We ran PBE with spin-orbit coupling, by independent particles and with the shift to HSE06's gap, at long wavelengths on tetragonal O8Pa2Pb3 (#139) (gap: HSE06, wavelength: 589, thickness: 500) and found that its zero-frequency IPA refractive index n(0) including spin–orbit interaction is 2.47 and its Δn(ω→0) (IPA+SOC) is 0.054.

We ran PBE with spin-orbit coupling, by independent particles and with the shift to HSE06's gap, at long wavelengths on cubic BiRhZr (#216) (gap: HSE06, wavelength: 589, thickness: 500) and found that its zero-frequency IPA refractive index n(0) including spin–orbit interaction is 4.10 and its Δn(ω→0) (IPA+SOC) is 0.000.

We ran PBE with spin-orbit coupling, by independent particles and with the shift to HSE06's gap, at long wavelengths on ZnTe (zinc telluride) (gap: HSE06, wavelength: 589, thickness: 500) and found that its zero-frequency IPA refractive index n(0) including spin–orbit interaction is 2.79 and its Δn(ω→0) (IPA+SOC) is 0.000.

When rhombohedral Br3LiPb (#161) (gap: HSE06, wavelength: 589, thickness: 500) is calculated with PBE with spin-orbit coupling, by independent particles and with the shift to HSE06's gap, at long wavelengths, the zero-frequency IPA refractive index n(0) including spin–orbit interaction is 2.20 and the Δn(ω→0) (IPA+SOC) is 0.064.

We ran PBE with spin-orbit coupling, by independent particles and with the shift to HSE06's gap, at long wavelengths on orthorhombic Au4Se3Tl2 (#59) (gap: HSE06, wavelength: 589, thickness: 500) and found that its zero-frequency IPA refractive index n(0) including spin–orbit interaction is 3.65 and its Δn(ω→0) (IPA+SOC) is 0.293.